Calculated properties

crystal	system	theory	remark	result
surface dissociation step Al(CH3)Cl2* + * → Al(CH3)Cl* + Cl* on Al/Co-terminated CoAl(110)	-	RPBE//rev-vdW-DF2	the saddle is mainly another motion than the bond's breaking	transition-state energy relative to the adsorbed reactant 0.03 eV; transition-state energy referenced to the vapor-phase reactant -0.74 eV
dissociation of adsorbed HN(CH3)2 into N(CH3)2* and H* on Si-terminated Mo3Si(110)	-	optB88-vdW//rev-vdW-DF2	the same calculation in rev-vdW-DF2 missed its lab check	transition-state energy relative to the adsorbed reactant 1.21 eV; transition-state energy referenced to the vapor-phase reactant -0.05 eV
Al(CH3)3F* → Al(CH3)3* + F* on Mo(321)	-	rev-vdW-DF2	this method missed its lab check; a bond is so stretched that an adsorbate may be little more than its pieces; only an estimate, as no saddle converged	transition-state energy relative to the adsorbed reactant 0.40 eV
the reaction chain-C6* → CCCCC* + C* on Ru(10-15)	chain-C6: a chain of bare carbon atoms	rev-vdW-DF2	this method missed its lab check	transition-state energy relative to the adsorbed reactant 1.14 eV